Simulation summary

r²SCAN run on Sc₇Mg₂ (space group P3̄1m, no. 162) finished: interband ε2 (0.5 eV) = 62, interband ε2 (0.75 eV) = 48, interband ε2 (1 eV) = 47, interband ε2 (1.25 eV) = 29, interband ε2 (1.5 eV) = 21, interband ε2 (2 eV) = 14
r²SCAN run on Zr2TiIr3 (space group Immm) finished: interband ε2 (3 eV) = 20, interband ε2 (5 eV) = 16